Calculated properties

Q: What does r²SCAN give for Ga5P3Se2S (Pmm2)?
A: The heat capacity per unit mass at constant volume and 298 K is 0.389 J/(g K).

Task: estimate the r2SCAN+rVV10 result for AlGaBaTe4 (P4/nbm).
Answer: heat capacity per unit mass at constant volume and 298 K 0.224 J/(g K)

Q: What does r²SCAN give for Mo2BiCsO8 (P-3)?
A: The heat capacity per unit mass at constant volume and 298 K is 0.355 J/(g K).

Task: estimate the r²SCAN result for Li8N2Se (I41md).
Answer: heat capacity per unit mass at constant volume and 298 K 1.27 J/(g K)

Task: estimate the r2SCAN+U result for FeCaP2O7 (P-1).
Answer: heat capacity per unit mass at constant volume and 298 K 0.673 J/(g K)

Q: What does r2SCAN+rVV10 give for Ag3YTe3 (R-3)?
A: The heat capacity per unit mass at constant volume and 298 K is 0.215 J/(g K).

Task: estimate the r2SCAN+rVV10 result for MgKAs (P4/nmm).
Answer: heat capacity per unit mass at constant volume and 298 K 0.510 J/(g K)

Task: estimate the r²SCAN result for TiBi2CaO6 (R3).
Answer: heat capacity per unit mass at constant volume and 298 K 0.340 J/(g K)

Task: estimate the r2SCAN+rVV10 result for defect chalcopyrite In2CdTe4 (I-4).
Answer: heat capacity per unit mass at constant volume and 298 K 0.199 J/(g K)

Q: What does r²SCAN give for Mg3ZnO4 (Pm-3m)?
A: The heat capacity per unit mass at constant volume and 298 K is 0.756 J/(g K).

Q: What does r²SCAN give for Ga3Sr3SbSi2O14 (P321)?
A: The heat capacity per unit mass at constant volume and 298 K is 0.474 J/(g K).

Task: estimate the r2SCAN+rVV10 result for antifluorite K2Se (Fm-3m).
Answer: heat capacity per unit mass at constant volume and 298 K 0.465 J/(g K)

Q: What does r2SCAN+rVV10 give for In2Se3 (Imm2)?
A: The heat capacity per unit mass at constant volume and 298 K is 0.256 J/(g K).

Q: What does r2SCAN+rVV10 give for ThAc3Cs3Se8 (R-3m)?
A: The heat capacity per unit mass at constant volume and 298 K is 0.188 J/(g K).

Q: What does r²SCAN give for TiMnLa2S6 (P2_1/c)?
A: The heat capacity per unit mass at constant volume and 298 K is 0.403 J/(g K).

Task: estimate the r²SCAN result for Cs2NbF6 (P-3m1).
Answer: heat capacity per unit mass at constant volume and 298 K 0.425 J/(g K)